First-principles data

We ran PBEsol on ordered Mg0.2Zn0.8S0.6Se0.4 in R3m (under uniaxial strain of +3.6% in the [1-100] direction) and found that its frequency of the lowest Γ-point optical mode (negative values denote imaginary frequencies) is 37.60 1/cm, its mean clamped-ion dielectric constant is 6.146 and its static refractive index n(0) averaged over directions is 2.479.

When InCdBiCl6 in P312 is calculated with HSE06 (remark: doubtful), the m_h* (harmonic average over directions) is 1.924 m_0.

When W2VN3 in P-62c is calculated with r2SCAN, the ρ is 13.14 g/cm^3, the mean NN distance is 2.148 Å, the unit-cell edge length a is 4.901 Å, the lattice parameter c is 5.596 Å, the mean W–neighbor distance (6 nearest neighbors) is 2.153 Å and the mean V–neighbor distance (6 nearest neighbors) is 2.146 Å.

We ran rVV10 on Ga2La4N in I4/mmm (remark: doubtful: it includes the strain energy of another functional's geometry) and found that its formation energy per atom is -0.66 eV per atom.

When Al2Mo in P2/m is calculated with RPA@r²SCAN, the formation energy per atom is -0.10 eV per atom.

We ran PBEsol+DMFT on 1T-TiSe2 (strained +3% in shear between [1-100] and [0001]) and found that its largest lasting magnetic moment of any d shell in the paramagnetic regime is 0.035 μB, its max. d-shell μ_inst is 1.470 μB and its mass enhancement factor is 1.097.

When Nb2HfSi2C5 in R3m is calculated with PET-OMat-S (machine-learned potential), the frequency of the lowest Γ-point optical mode (negative values denote imaginary frequencies) is 38.12 1/cm.

We ran PBEsol+DMFT on RhFeBaP2 in I-4m2 and found that its largest lasting magnetic moment of any d shell in the paramagnetic regime is 0.208 μB, its max. d-shell μ_inst is 1.754 μB and its mass enhancement factor is 1.215.

We ran HSE06 on CaB2TiO6 in R-3c (remark: without LO-TO splitting) and found that its highest phonon wavenumber at q = 0 (without LO–TO splitting) is 1253 1/cm.

We ran PBEsol on GaInCaTe2S2 in P1 (remark: without LO-TO splitting) and found that its highest phonon wavenumber at q = 0 (without LO–TO splitting) is 342 1/cm.

We ran PBEsol on Cs5F4Cl in C2/m and found that its calculated E_gap is 5.15 eV.

We ran PBEsol on Cr2LaSiGeC in P4mm and found that its D(E) averaged from about 0.4 eV below to about 0.4 eV above E_F is 0.728 states/eV per atom, its spin polarisation in the vicinity of the Fermi level is 4.56 % and its maximum atom-resolved spin moment is 0.288 μB.

When Al4RhCu3 in Im-3m is calculated with HSE06, the formation energy per atom is -0.51 eV per atom.

We ran PBEsol on AgIr2Mg3 in P4/mmm and found that its formation energy per atom is -0.23 eV per atom.

We ran r2SCAN on HgCuAgSiS4 in I-4 and found that its frequency of the lowest Γ-point optical mode (negative values denote imaginary frequencies) is 32.36 1/cm, its κ_l,avg (300 K) is 0.922 W/mK, its phonon thermal conductivity κ_ph in the plane normal to c at 300 K is 1.061 W/mK and its κ_l,avg (300 K, no isotope scattering) is 0.923 W/mK.

When ordered Sn0.75Ge0.25S in Pm is calculated with SOGGA, the electron band mass is 0.28 m_0.